Computed values

compound	space group	case	functional	film's refractive index n at 193 nm	film's extinction coefficient k at 193 nm
ThLaSbS	R3m	gap: HSE06, wavelength: 193, period: 100, width: 30, height: 150	r²SCAN, with independent particles	2.04	1.91
RhYO3	Pnma	gap: own, wavelength: 193, period: 100, width: 30, height: 150	r²SCAN with the gap of VASP's r²SCAN, with independent particles	2.07	1.36
PdK2S2	Immm	gap: HSE06, wavelength: 193, period: 100, width: 30, height: 150	PBEsol with the gap of HSE06, with independent particles	2.04	1.18
NbGaBa2O6	Fm-3m	gap: G0W0, wavelength: 193, period: 100, width: 30, height: 150	r²SCAN with the gap of G0W0 from r²SCAN, with independent particles	2.58	1.22
GaIn3N4	Pmn2_1	gap: G0W0, wavelength: 193, period: 100, width: 30, height: 150	r²SCAN with the gap of G0W0 from r²SCAN, with independent particles	2.26	1.22
Sc2WO6	P321	gap: HSE06, wavelength: 193, period: 100, width: 30, height: 150	r²SCAN with the gap of HSE06, with independent particles	2.30	1.35
HfMgTe2Br2	P-3m1	gap: HSE06, wavelength: 193, period: 100, width: 30, height: 150	r²SCAN+D4, with independent particles	2.09	1.06
Y2AlTe2I5	C2/m	gap: HSE06, wavelength: 193, period: 100, width: 30, height: 150	r²SCAN with the gap of HSE06, with independent particles	2.25	1.34